DFT results

Q: What does MACE-MPA-0 (machine-learned potential) give for Hf substituting for Ta (site 1 of 2) in 1T'-TaTe2 in C2/m (1 in 9) (remark: doubtful: it includes the strain energy of another functional's geometry)?
A: The substitution energy is -1.0 eV.